Computed values

## alpha-GaN, defect pair of the Ga vacancy and H in an interstitial position, charge -1, spin 1/2, about C1 symmetry, nucleus: Ga with 4 N at 1.94 to 1.95 Å, 4.74 Å from the atom with the most spin
r2SCAN on HSE06 geometries results
⁶⁹Ga quadrupolar coupling constant CQ: 2.31 MHz
local spin population from Voronoi analysis: 0.003 electrons

## β-Ga2O3 (space group C2/m), interstitial O, charge +1, spin 1/2, about C1 symmetry, nucleus: Ga with 6 O at 1.90 to 2.03 Å, 2.0 Å from the atom with the most spin
HSE06 results
⁶⁹Ga quadrupolar coupling constant CQ: -5.48 MHz
quadrupole asymmetry parameter: 0.56
local spin population from Voronoi analysis: 0.001 electrons
s-orbital spin population in the atom's PAW sphere: -0.001 electrons
Np↑ − Np↓ in the atom's PAW sphere: -0.001 electrons
Nd↑ − Nd↓ in the atom's PAW sphere: 0.002 electrons

## InGaZnO4 (space group P2/m), vacancy of Ga next to a vacancy of O, Ga and Zn ordered in rows, charge 0, spin 1/2, on the O site with 2 Ga and 2 Zn at a mean 1.99 Å, about C1 symmetry, nucleus: Ga with 5 O at 1.87 to 2.17 Å, 1.88 Å from the atom with the most spin
r2SCAN on HSE06 geometries results
remark: the sign means little, as η is near 1
⁶⁹Ga quadrupolar coupling constant CQ: 6.97 MHz